Simulation summary

Compound	Symmetry	Case	Method	Remark	Result
interstitial H in amorphous In-Ga-Sn-Zn oxide (In:Ga:Sn:Zn = 2:1:1:2)	-	simulation cell of 145 atoms, sample ID 4	r2SCAN + transition-state theory	a learned potential made the glass; not checked against measurements	H/D diffusivity ratio, D$_{H}$/D$_{D}$, at 100 °C 1.5; H/D diffusivity ratio, D$_{H}$/D$_{D}$, at 200 °C 1.4; H/D diffusivity ratio, D$_{H}$/D$_{D}$, at 300 °C 1.4; H/D diffusivity ratio, D$_{H}$/D$_{D}$, at 400 °C 1.4
β-Ga2O3	C2/m	Al on Ga's site next to Mg on Ga's site, charge +1, spin 1, on the Ga site with 6 O at a mean 2.00 Å and the Ga site with 6 O at a mean 2.00 Å, about C1 symmetry, nucleus: Ga with 4 O at 1.81 to 1.92 Å, 1.92 Å from the atom with the most spin	r2SCAN on HSE06 geometries	the isotropic part lacks core polarization; in a test radical the isotropic part was over 25% off the all-electron value	A$_{iso}$(⁶⁹Ga) -40.0 MHz; anisotropic part (A∥ − a$_{iso}$)/2 of the ⁶⁹Ga hyperfine interaction 0.98 MHz
amorphous InZnO_x (In/Zn = 1/5)	-	O atom (bonded to 4 Zn at 1.90 to 1.97 Å), defect-free, melt-quenched sample 5	LAK on r2SCAN geometries	such values missed their lab check; a learned potential made the glass	¹⁷O quadrupolar coupling constant C_Q 1.50 MHz
amorphous InGaO_x (In/Ga = 1/5)	-	Ga atom (bonded to 4 O; 3.57 Å from the defect) at an O vacancy (charge 0; the missing O was bonded to 2 In and 2 Ga; nearest metals Ga at 1.0 Å, Ga at 2.2 Å, In at 2.2 Å, In at 2.8 Å and Ga at 3.2 Å)	HSE06 on r2SCAN geometries	such values missed their lab check; a learned potential made the glass	nuclear quadrupole coupling constant C_Q of ⁷¹Ga 21.6 MHz
aminated monoclinic HfO$_{2}$(001) with 3.8 bridging NH$_{2}$ and 3.8 bridging OH per nm²	-	band of the rock of CH3 bonded to Si (the highest in wavenumber of 3 such; 3 modes per cell) at the reacting site after the step N-H* + SiMe3(NMe2) → N-SiMe3* + HNMe2, slab model with a cell area of 1.1 nm²	r2SCAN+rVV10	such values missed their lab check in r2SCAN+rVV10; the product may have lower forms	lowest harmonic frequency in the band 845 cm⁻¹; harmonic vibrational frequency of the band's highest mode 880 cm⁻¹
AlCl3 on Al/Ni-terminated NiAl(110) with preadsorbed Cp (3.7 nm⁻²)	-	1.64 nm² cell	r2SCAN+rVV10//rev-vdW-DF2	the same calculation in rev-vdW-DF2 missed its lab check on clean surfaces; an adsorbed state may be short-lived; the clean surface's cell may differ in width; it binds differently on the clean surface	change in adsorbate binding energy from the clean surface (positive = weakened, negative = strengthened) 0.54 eV
TiN(111) with a full next-N-site layer of O, one in three of them bearing H	-	band of the antisymmetric Ti-O stretch of OH bonded to three Ti (mixed with the antisymmetric Ti-O stretch of O bonded to Mo and three Ti; 5 modes per cell) at the reacting site after the step O-H* + MoO2Cl2 → O-MoO2Cl* + HCl, slab model with a cell area of 0.9 nm²	r2SCAN+rVV10	not checked against measurements; an idealized termination; the product may have lower forms; less sure, as it couples to atoms that were held	integrated IR absorption intensity per cell, polarised along the surface normal 0.3 km/mol
MFM capacitor at 0 V (ferroelectric: Pca21 Hf$_{0.5}$Zr$_{0.5}$O$_{2}$ (111), both electrodes: Rh (111))	-	6 cation planes thick, ordered alloy, fcc Rh strained to fit the film, abrupt single-domain model, polarization counted from cubic fluorite, with 1 O added for each outermost cation at its top interface, polarized toward the top interface	r2SCAN+rVV10	not checked against measurements	electric field in the film perpendicular to the interfaces (positive in the polarisation direction) 5.3 MV/cm
SiH$_{2}$(GeH$_{3}$)-H + CH3CO3H + HF in water, oxidation at the Si-H bond (cluster model of SiGe)	-	stepwise oxidation by 1 molar preassociated etchant with 3 added explicit waters	ωB97M-V/SMD//B3LYP-D4	this method missed its lab check	ΔG of the reactant complex vs. separated reactants (25 °C) 25.5 kJ mol⁻¹; Gibbs free energy change for forming the intermediate adduct from the separated reactants at 25 °C 101.5 kJ mol⁻¹; G$_{rel}$ of TS2 (H–O formation, Si–H and O–O scission, 25 °C, zero at isolated reactants) 139.6 kJ mol⁻¹; relative Gibbs energy of the post-reaction complex (25 °C, separated reactants as zero) -395.3 kJ mol⁻¹
reaction Si2H6* → 2 SiH3* on Ni/Si-terminated NiSi(111) precovered with 1.9 Me-amd per nm²	-	1.54 nm² cell, Me-amd: N,N'-dimethylacetamidinate	harmonic transition-state theory on rev-vdW-DF2	this method missed its lab check on clean surfaces' barriers; the layer rearranges into a higher form than its reference, and a lower one may exist; the search may have missed a lower arrangement of the layer; the barrier may be far too high, as the top wasn't joined to the reactant; getting through the layer probably has a higher barrier; no saddle, as the path falls straight to the products	log10 of the backward rate constant in site⁻¹ s⁻¹ at 300 °C and unit coverages -1.0
the fourth transition state in the aqueous cleavage of the Si-Si bond of SiF3-SiH2OH (a cluster model of silicon) by HF2⁻	-	3 further explicit waters, etchant at 1 mol/L, associative path; at this point: Si-O forms	ωB97M-V/SMD//B3LYP-D4	-	partial charge on the central Si from IAO population analysis 2.09 e; intrinsic atomic orbital (IAO) charge of the departing silicon 0.14 e; forming-bond Si–O Wiberg index 0.05
F⁻-induced Si–N bond scission in SiF$_{3}$-NHSiF$_{3}$ (a cluster representing silicon nitride) in water	-	3 additional explicit water molecules, 1 M etchant, associative mechanism	ωB97M-V/SMD//B3LYP-D4	this method missed its lab check	electronic energy of the first transition state (Si-F bond formation) relative to the separated reactants -40.3 kJ mol⁻¹; relative electronic energy of the first intermediate (adduct, separated reactants = 0) -128.8 kJ mol⁻¹; electronic energy of the second transition state (formation of the Si–O bond) with respect to the isolated reactants -109.5 kJ mol⁻¹; electronic energy change on forming the second intermediate (an adduct) from the isolated reactants -124.2 kJ mol⁻¹; third transition-state electronic energy for 3 hydrogen transfers, referenced to infinitely separated reactants -75.4 kJ mol⁻¹; ΔE$_{elec}$ of the adduct intermediate Int3 vs. separated reactants -134.7 kJ mol⁻¹
the reaction Al(CH3CH(CH2)CH3)(N(CH3)2)* → Al(N(CH3)2)* + CH3CH(CH2)CH3* on Al-terminated D023-ZrAl3(110)	-	-	r2SCAN+rVV10//rev-vdW-DF2	this method puts whole depositions too far uphill	reaction energy relative to isolated adsorbed species, without coadsorbate interactions 0.64 eV
reaction Rh(cod)(Cp)* → Rh(cyclo[CCHCHCHCH])(cod)* + H* on Rh(111) precovered with 7.6 O per nm²	-	1.57 nm² cell, cod: 1,5-cyclooctadiene	harmonic transition-state theory on optB88-vdW//rev-vdW-DF2	the same calculation in rev-vdW-DF2 missed its lab check on clean surfaces' barriers; the layer has a lower arrangement that the search missed; the layer rearranges into a higher form than its reference, and a lower one may exist; the search may have missed a lower arrangement of the layer; any barrier to entering the layer is left out; may be too fast, as any rise to the separated fragments isn't counted	log10 γ (reaction probability per gas-phase collision with the surface, no blocking by the layer, 300 °C) 0.0
isolated W adatom on a pseudomorphic Au monolayer on Ru(0001)	-	-	transition-state theory on RPBE with r2SCAN+rVV10's prefactor	not checked against measurements; the adatom is metastable, as it's lower once it enters or rearranges the surface; functionals disagree on its spin; the added element's arrangement is assumed; the prefactor is assumed, and may be tenfold off; only a scale, as the barrier is under 3 kT	single-path rate of place exchange between adatom and surface atom at 400 °C 1.5e+11 s⁻¹
amorphous 2:3:1 indium-gallium-zinc oxide	-	Zn atom (neighbours O at 1.88, 1.92, 1.96 and 2.13 Å; nearest metal In at 3.03 Å), defect-free, melt-quenched sample 4	DFT (r2SCAN)	not checked against measurements; a learned potential made the glass	initial-state Zn 1s core-level binding energy shift relative to the Zn average in the defect-free film 0.13 eV
bare Si$_{0.5}$Ge$_{0.5}$(100) in the p(2×2) buckled-dimer reconstruction	-	surface Ge atom (bonded to 2 Si and Ge, and to Ti of the adsorbate; 0.3 Å below the adsorbate-free surface's top heavy atom; one of 2 alike) beside reacted TiCl4 (split into Cl3Ti (on Ge and Si) and Cl (on Si)), adsorbate coverage of 0.82 per nm²	PBEsol ΔSCF on r2SCAN+rVV10 geometries	its lab check passed, but had no case like this; one random arrangement of the alloy; a 3p hole stands in for the 3d one; other products may be lower	Ge 3d5/2 BE (vs. E$_{vac}$ of the adsorbate-free surface, one-point calibration to experiment) 33.72 eV; Ge 3d5/2 chemical shift referenced to the substrate's own Ge 3d5/2 line -0.21 eV
Ce-substituted Pca2₁ HfO$_{2}$, 12.5% of cation sites	-	(001) film, 0% biaxial strain, Hf$_{28}$Ce$_{4}$O$_{64}$ SQS cell, homogeneous polarization switching via the tetragonal phase	r2SCAN+rVV10	this method missed its lab check; real films switch at far lower fields	intrinsic coercive field for forward switching, from the steepest slope of the energy path 14.3 MV/cm; homogeneous-switching coercive field from the path's steepest slope, backward 13.8 MV/cm
ordered Mg$_{0.5}$Zn$_{0.5}$O	Pmc2$_{1}$	gallium on the magnesium site, ordered alloy, elemental reference states for all atomic chemical potentials	hybrid DFT (HSE06)	not checked against measurements	formation energy with the Fermi level at midgap 0.60 eV; most stable charge state with the Fermi level at midgap 1 e; formation energy E$_{f}$ of the defect with charge +1 for a Fermi level at the top of the valence band -1.33 eV
wurtzite aluminium nitride	P6$_{3}$mc	sulfur–zirconium defect pair ($\mathrm{S_{N}}$–$\mathrm{Zr_{Al}}$), charge +1, spin 1/2, about Cs symmetry, nucleus: Al with 4 N at 1.86 to 1.90 Å, 3.23 Å from the atom with the most spin, mean of 2 alike	r2SCAN on HSE06 geometries	the sign means little, as η is near 1	quadrupole coupling constant C$_{Q}$(²⁷Al) -2.84 MHz
Co diffusion along the fcc-Cu (001) Σ5 twist grain boundary	-	-	DFT (r2SCAN)	this method missed its lab check	activation energy for diffusion along [310] (including any defect formation energy) 0.94 eV; activation energy for diffusion along [$\bar{1}$30] (including any defect formation energy) 0.94 eV; activation energy in the easiest direction minus the bulk value -1.04 eV; minimum Q$_{gb}$ plus segregation energy, relative to lattice diffusion -1.10 eV
isolated Rh adatom at the A-type step (square microfacet) of Hf(0001)	-	-	r2SCAN+rVV10	this method missed its lab check on barriers; the slab's magnetism may be an artefact	upper-terrace surface diffusion activation energy, hop mechanism 0.361 eV; energy barrier for hops parallel to the step, at its lower edge 0.812 eV; E$_{a}$ for step descent by hopping (initial state at the upper step edge) 0.900 eV; Ehrlich–Schwoebel barrier for hopping (step-descent saddle energy minus terrace saddle energy) 0.371 eV; E$_{a}$ for step descent by exchange (initial state at the upper step edge) 0.823 eV; step-edge (Ehrlich–Schwoebel) barrier for interlayer exchange, descent saddle minus terrace saddle 0.294 eV
amorphous 1:4:1 indium-gallium-zinc oxide	-	O atom (neighbours Ga at 1.80 Å (which has 4 O), In at 2.03 Å (5 O)), undefected host, quenched structure no. 2, broadening width 1 eV, energies corrected to reproduce the experimental peak in ZnO	LAK with a full core hole on r2SCAN geometries	not checked against measurements; a learned potential made the glass	O K-edge absorption intensity at the top of peak 1 of 2 (as a cross section) 0.99 Mb; cross section at the 2nd of 2 maxima in the O K-edge NEXAFS 0.58 Mb
the aqueous cleavage of the Si-N bond of SiF3-N(SiH3)2 (a cluster model of silicon nitride) by F⁻	-	1 further explicit water, etchant at 1 mol/L, associative path	ωB97M-V/SMD//B3LYP-D4	this method missed its lab check; with so few waters the barrier may be far off; ωB97M-V's Si-N barriers are far below those from measured etch rates	ΔG‡ component at 25 °C from the electronic energy in vacuum 93.8 kJ mol⁻¹; contribution of implicit solvation to the free energy of activation at 25 °C -24.9 kJ mol⁻¹; contribution of the zero-point energy change to the free energy of activation at 25 °C -5.4 kJ mol⁻¹; thermal enthalpy term in the activation free energy at 25 °C -6.4 kJ mol⁻¹; entropy term (-TΔS) of the free energy barrier at 25 °C 16.1 kJ mol⁻¹